Computed values

Task: estimate the r2SCAN with independent particles and G0W0's gap, where absorption reaches 1 per μm result for PbSb2O6-type CaSb2O6 in P-31m (gap: G0W0, wavelength: 589, thickness: 500) (remark: by direct transitions alone, 0.36 eV above the indirect gap).
Answer: photon energy at which the absorption coefficient reaches 1 μm⁻¹ 6.11 eV

Q: What does DD-r2SCANH with spin-orbit coupling give for ZnTe6O13 in R-3?
A: The difference between the lowest direct and fundamental band gaps (E_dir − E_g) in DD-r2SCANH is 0.04 eV.